MnNiP in P6̄2m by DFT-r2SCAN (remark: doubtful: it includes the strain energy of another functional's geometry) → formation energy -0.62 eV/atom
Hf₂VN₃ in P3̄m1, +2.4% (112̄0) biaxial strain by LAK → density of states within about 0.4 eV of the Fermi level 0.398 states/eV per atom